First-principles data

compound, symmetry, system, method, result
NbNiPZr, P21/m, "(010)-oriented surface, 7.1 Å film", DFT (r2SCAN), mean distance to the nearest neighbour 2.389 Å; distance between the film's outermost nuclei 5.479 Å; shortest distance between two atoms 2.212 Å
CZr2, R-3m, "(11-20)-oriented surface, 5.0 Å film", DFT (r2SCAN), mean distance to the nearest neighbour 2.186 Å; distance between the film's outermost nuclei 3.246 Å; shortest distance between two atoms 2.162 Å
CaI4Tl2, C2/m, "(100)-oriented surface, 6.5 Å film", DFT (PBEsol), mean distance to the nearest neighbour 3.120 Å; distance between the film's outermost nuclei 4.146 Å; shortest distance between two atoms 3.051 Å
AlC2CrTi4, P-6m2, "(11-20)-oriented surface, 7.5 Å film", DFT (PBEsol), mean distance to the nearest neighbour 2.130 Å; distance between the film's outermost nuclei 5.966 Å; shortest distance between two atoms 1.984 Å
Fe3Ir, R-3m, "(0001)-oriented surface, 3.4 Å film", DFT (PBEsol), mean distance to the nearest neighbour 2.317 Å; distance between the film's outermost nuclei 2.440 Å; shortest distance between two atoms 2.187 Å
Ru2NiGeSi2, P4/mmm, "(110) surface, 8.4 Å film", DFT (r2SCAN), mean distance to the nearest neighbour 2.441 Å; distance between the film's outermost nuclei 7.031 Å; shortest distance between two atoms 2.353 Å
Hg3Te4Zn, I-42m, "(100)-oriented surface, 9.6 Å film", DFT (r2SCAN), mean distance to the nearest neighbour 2.829 Å; distance between the film's outermost nuclei 10.24 Å; shortest distance between two atoms 2.661 Å
Cd3Zn2Se2Te3, Imm2, "(100) surface, 4.3 Å film", hybrid DFT (HSE06), mean distance to the nearest neighbour 2.575 Å; distance between the film's outermost nuclei 3.097 Å; shortest distance between two atoms 2.377 Å
anti-rutile NTi2, -, "(001)-oriented surface, 6.0 Å film", DFT (r2SCAN), mean distance to the nearest neighbour 1.974 Å; distance between the film's outermost nuclei 4.475 Å; shortest distance between two atoms 1.885 Å
Fe4Ge2Hf, P42/mnm, "(100)-oriented surface, 3.5 Å film", DFT (r2SCAN), mean distance to the nearest neighbour 2.342 Å; distance between the film's outermost nuclei 2.516 Å; shortest distance between two atoms 2.251 Å
CoMn3, P63/mmc, "(0001)-oriented surface, 3.9 Å film", DFT (r2SCAN), mean distance to the nearest neighbour 2.267 Å; distance between the film's outermost nuclei 1.884 Å; shortest distance between two atoms 2.252 Å
ZrSnO4, I-4m2, "(100) surface, 5.9 Å film", hybrid DFT (HSE06), mean distance to the nearest neighbour 1.980 Å; distance between the film's outermost nuclei 4.886 Å; shortest distance between two atoms 1.912 Å
Al2BaGe2, I4/mmm, "(101)-oriented surface, 12.1 Å film", DFT (PBEsol), mean distance to the nearest neighbour 2.737 Å; distance between the film's outermost nuclei 10.97 Å; shortest distance between two atoms 2.499 Å
BaIn5Rh2, Immm, "(010)-oriented surface, 7.8 Å film", DFT (r2SCAN), mean distance to the nearest neighbour 2.734 Å; distance between the film's outermost nuclei 6.753 Å; shortest distance between two atoms 2.562 Å
MgO3V, Cmcm, "(010)-oriented surface, 15.2 Å film", hybrid DFT (HSE06), mean distance to the nearest neighbour 1.811 Å; distance between the film's outermost nuclei 14.71 Å; shortest distance between two atoms 1.576 Å
Hf2Ir2La, I4/mmm, "(100)-oriented surface, 6.7 Å film", DFT (r2SCAN), mean distance to the nearest neighbour 2.724 Å; distance between the film's outermost nuclei 4.461 Å; shortest distance between two atoms 2.523 Å
La2IrPd, P4/mmm, "(110) surface, 7.6 Å film", DFT (r2SCAN), mean distance to the nearest neighbour 3.010 Å; distance between the film's outermost nuclei 5.151 Å; shortest distance between two atoms 2.886 Å
La3RhSe2, I4/mmm, "(001)-oriented surface, 8.9 Å film", DFT (r2SCAN), mean distance to the nearest neighbour 2.866 Å; distance between the film's outermost nuclei 6.199 Å; shortest distance between two atoms 2.640 Å
Rh2W, Pnma, "(010)-oriented surface, 4.3 Å film", DFT (r2SCAN), mean distance to the nearest neighbour 2.533 Å; distance between the film's outermost nuclei 2.272 Å; shortest distance between two atoms 2.525 Å
KRhTe2, R3m, "(11-20)-oriented surface, 6.1 Å film", DFT (PBEsol), mean distance to the nearest neighbour 2.788 Å; distance between the film's outermost nuclei 5.164 Å; shortest distance between two atoms 2.538 Å
BCaCo2P, I4mm, "(100)-oriented surface, 3.6 Å film", DFT (PBEsol), mean distance to the nearest neighbour 2.148 Å; distance between the film's outermost nuclei 2.522 Å; shortest distance between two atoms 1.959 Å
HfSbY, -, "(100) slab, about 8 Å thick (on the ordered crystal's own axes), with Sc for the outermost Y", DFT (PBEsol), mean distance to the nearest neighbour 2.966 Å; height between the outermost atoms 6.600 Å; distance from a replaced site to the nearest atom of the rest of the film 2.892 Å
NbPdSi, Pnma, "(110)-oriented surface, 4.9 Å film", DFT (r2SCAN), mean distance to the nearest neighbour 2.455 Å; distance between the film's outermost nuclei 3.703 Å; shortest distance between two atoms 2.364 Å
Cu4Pd5, I4/mmm, "(101)-oriented surface, 6.7 Å film", DFT (r2SCAN), mean distance to the nearest neighbour 2.526 Å; distance between the film's outermost nuclei 5.270 Å; shortest distance between two atoms 2.498 Å